{"compound": "thermal ALD of Cu on Cu(111) from Cu(P(CH3)3)Cp, then HI, then H2", "system": "doses: 10 Pa for 2 s then 100 Pa for 10 s then 100 Pa for 10 s, with 5 s purges", "method": "a mean-field microkinetic model on optB88-vdW//rev-vdW-DF2 (worse than guessing on published processes)", "remark": "this model missed its lab check; the precursor already loosens a ligand as it lands; the model has no sink for the precursor's carbon, so any that stays limits growth", "lowest temperature of the ALD window (scanned from 50 to 400 °C) [°C]": 100}